Calculated properties

Formula	Space group	System	Functional	Result
NbGa3B2	P-3m1	-	r²SCAN	total magnetic moment per atom 0.00 μ_B/atom
KSbF6	Fm-3m	(110) surface	r²SCAN	E_surf 0.15 J/m2
CoPtGa2O6	I41/acd, no. 142	-	r2SCAN+U	calculated E_g (direct) 1.62 eV
Fe13Si2	P-1	(11-2) surface	r²SCAN	E_surf 2.35 J/m2
Sr3YMoO6	R-3c, no. 167	-	r²SCAN	atomic volume 14.7 Å3/atom
(103) RaAu2S2 surface	I41/amd, no. 141	-	r²SCAN	E_surf 0.39 J/m2
CoTiMoS6	R3m, no. 160	-	r2SCAN+rVV10	mass density 4.15 g cm⁻³; energy relative to the most stable decomposition products 60 meV atom⁻¹; cohesive energy (E_coh) 4.76 eV/atom; total density of states (TDOS) at E_F 0.08 per eV per atom
cristobalite-type boron phosphate	I-4, no. 82	-	PBE0	formation enthalpy -2.42 eV/atom